Calculated properties

hexagonal Mg$_{3}$Tm [#194]
functional: DFT (r2SCAN)
Tm d-orbital contribution to the DOS at the Fermi level: 2.22 per eV per Tm atom